Calculated properties

isolated slab with 3 metal-atom layers built from bulk P21/c Hf0.5Zr0.5O2 in the (110) orientation, clean surfaces, Hf and Zr occupying alternate lattice planes
functional: HSE06 on r²SCAN+rVV10 geometries
remark: this method missed its lab check; it may have no barrier to the lower form; only metastable; the k-mesh can miss a band edge
ionisation potential from the bulk valence band maximum at the higher-vacuum-level face: 6.64 eV
E_vac − E_VBM(bulk) on the side with the lower vacuum level: 6.58 eV

freestanding (110)-oriented tetragonal HfO2 (P42/nmc) thin film with a thickness of 6 cation layers, indexed with a = 3.6 Å, b = 3.6 Å, c = 5.2 Å, clean slab biaxially strained by -1.5%
functional: r²SCAN+rVV10
remark: the same calculation in HSE06 missed its lab check; it may have no barrier to the lower form; only metastable; the k-mesh can miss a band edge
bulk-referenced ionization potential (average of the two surfaces): 8.38 eV

isolated slab with 6 metal-atom layers built from bulk ferroelectric Pca21 ZrO2 in the (010) orientation, polar along c, each face carrying 2 HCl per 27 Å² surface cell
functional: one-shot HSE06 on r²SCAN+rVV10 orbitals and geometries
remark: this method missed its lab check; sensitive to the arrangement of H; the k-mesh can miss a band edge
bulk-referenced ionization potential (average of the two surfaces): 9.48 eV